Computed values

TiNbCo₄Al₂ [P4/mmm, No. 123] | MACE-MPA-0 (machine-learned potential) | energy of mixing ΔE_mix (reference states: TiCo₂Al and NbCo₂Al, both in space group Fm3̄m): -4.734 meV per atom
Co₂CuSi₂ [P4/mbm, No. 127], As_{Si} center, 1/12 substitution | DFT (r2SCAN) | lattice parameter a: 6.575 angstrom | c-axis lattice parameter: 2.577 angstrom | mean dopant-site bond length (CN = 11): 2.473 angstrom | ΔV_atom/V_atom: 1.107 %
Sr₅Ge₂Si [I4/mcm, No. 140], V_{Ge}⁰ center, supercell size: 32 atoms | hybrid DFT (HSE06) | DOS near EF (about ±0.4 eV): 0.258 states/eV per atom
La₂Sc₂BiSb [I4mm, No. 107], (100) slab, 6.8 Å thick | vdW-DF3-opt2 | DOS near EF (about ±0.2 eV): 1.692 states/eV per atom
Ga₄Al₄Te₃Se₅ [P3m1, No. 156], V_{Te}⁰ center (site 1 of 3), supercell size: 48 atoms | r²SCAN+D3(BJ) | calculated max. energy gap near EF: 0.842 eV | calculated E_LUMO − E_HOMO: 0.842 eV
Zr₅Pb₃ [P6₃/mcm, No. 193], Sn_{Pb} center, 1/12 substitution | TM | DOS near EF (about ±0.4 eV): 0.704 states/eV per atom
Sr₂UAg₂S₅ [C2/m, No. 12] | DFT (PBEsol) | largest atomic spin magnetic moment: 1.982 μ_B
In₄TeS₃ [Pm, No. 6] | PET-MAD-S 1.6+D3(BJ) (machine-learned potential) | θD from elastic constants: 206.1 K
La₂GaAl₅ [Amm2, No. 38] | DFT (r2SCAN) | ΔHf: -0.52 eV/atom
Sc₄AsSe₄ [I4/m, No. 87], (110) slab, 6.0 Å thick | GAM | WF: 3.78 eV
YAu8Al2 [C2/m], (110) surface, 8.1 Å film | hybrid DFT (HSE06) | calculated VBM–CBM gap: 0.00 eV
AgSO4 [I-4], (100) surface, 8.8 Å film | hybrid DFT (HSE06) (remark: doubtful: it includes the strain energy of another functional's geometry) | surface formation energy: 0.11 J/m^2
CaZn₃Ta₄N₄O₈ [P4̄2m, No. 111] | DFT (PBEsol) | ΔHf: -1.66 eV/atom
Hf₃PTe₃ [P2₁/m, No. 11], (010) slab, 3.8 Å thick | vdW-DF-cx (remark: doubtful: it includes the strain energy of another functional's geometry) | surface formation energy: 1.09 J/m^2
Ca₄ZnAl [P4/mmm, No. 123], Al_{Ca}⁰ center (4-fold site), supercell size: 24 atoms | DFT (LDA) | DOS near EF (about ±0.4 eV): 0.754 states/eV per atom
La₂ZnIn [P4/mmm, No. 123], V_{In}⁰ center, 32-atom supercell, elemental reference states | DFT (PBEsol) | defect formation energy: 1.54 eV
Ag₈AlGa₅ [Pm, No. 6] | DFT (r2SCAN) | calculated density: 8.649 g/cm³ | average distance from each atom to its closest neighbor: 2.788 angstrom | lattice parameter a: 5.087 angstrom | lattice parameter b: 2.971 angstrom | c-axis lattice parameter: 15.83 angstrom | lattice parameter β (conventional cell): 96.20 deg
SnSiGe₂Se₈ [C2, No. 5] | DFT (LDA) (remark: doubtful: it includes the strain energy of another functional's geometry) | energy of mixing ΔE_mix (reference states: SnGe₃Se₈ and SnSi₃Se₈, both in space group C2): 0.778 meV per atom
Rh2Zn [I4/mmm] | LDA+SOC | calculated VBM–CBM gap: 0.00 eV
RhIr₂Te₆ [C2/m, No. 12], (110) slab, 7.9 Å thick | DFT (LDA) | DOS near EF (about ±0.2 eV): 0.692 states/eV per atom
Nb₅Al [C2/m, No. 12], Cd_{Al} center, 1/4 substitution | DFT (r2SCAN) | lattice parameter a: 4.527 angstrom | lattice parameter b: 13.67 angstrom | c-axis lattice parameter: 3.450 angstrom | mean dopant-site bond length (CN = 14): 3.064 angstrom | ΔV_atom/V_atom: 0.825 %
Co₂AlGe [Fm3̄m, No. 225] | PBEsol+DMFT | largest long-lived d-shell local moment in the paramagnetic state: 0.333 μ_B | highest instantaneous on-site magnetic moment of the d electrons: 1.340 μ_B
BaCrS₃ [P6₃/mmc, No. 194], (101̄0) slab, 22.8 Å thick | DFT (r2SCAN) | net magnetization: 0.40 Bohr magnetons per atom
Mg₂Hg₃Zn₂Te₇ [Cm, No. 8] | DFT (r2SCAN) | lattice parameter a: 19.71 angstrom | lattice parameter b: 4.532 angstrom | c-axis lattice parameter: 11.10 angstrom | lattice parameter β (conventional cell): 111.7 deg